Simulation summary

We ran LAK on r2SCAN geometries on a Ga atom (bonded to 5 O; 3.96 Å from the defect) (the lower in coupling of 2 such) at an O vacancy (charge +2; the missing O was bonded to 4 In; nearest metals In at 2.2 Å, In at 2.4 Å, In at 2.6 Å, In at 2.7 Å and In at 3.5 Å) in amorphous In-Ga-O with In:Ga = 2:1 (remark: such values missed their lab check; a learned potential made the glass) and found that its ⁷¹Ga QCC (C_Q) is -28.1 MHz.

When an O atom (bonded to 1 In and 2 Zn; 3.68 Å from the defect) at interstitial H (charge +1; as a hydroxyl; nearest metals Zn at 2.5 Å, Zn at 2.6 Å, Zn at 2.6 Å, In at 2.6 Å and In at 2.8 Å) in amorphous In-Zn-O with In:Zn = 1:1 is calculated with LAK on r2SCAN geometries (remark: such values missed their lab check; a learned potential made the glass; the sign means little, as η is near 1), the ¹⁷O quadrupole coupling C_Q (eQV_zz/h) is 3.75 MHz.

When gaseous MoO(OEt) (name: ethoxooxomolybdenum) is calculated with binary-encounter-Bethe (BEB) theory on G0W0 levels//ωB97X-D3(BJ) (remark: not checked against measurements), the ⟨σ_ion v⟩ for Maxwellian electrons at kT_e = 2 eV is 5.6e-16 m³/s, the ⟨σ_ion v⟩ for Maxwellian electrons at kT_e = 3 eV is 3.7e-15 m³/s, the ⟨σ_ion v⟩ for Maxwellian electrons at kT_e = 5 eV is 2.1e-14 m³/s and the ⟨σ_ion v⟩ for Maxwellian electrons at kT_e = 10 eV is 1e-13 m³/s.

When the gas-phase reaction Cr(CO)5(NMe3) → Cr(CO)4(NMe3) + CO is calculated with ωB97M-V//PBE0-D3(BJ) (remark: this method missed its lab check), the G(products) − G(reactants) at 298 K and 1 bar is 88 kJ mol⁻¹, the G(products) − G(reactants) at 500 K and 1 bar is 55 kJ mol⁻¹ and the G(products) − G(reactants) at 700 K and 1 bar is 24 kJ mol⁻¹.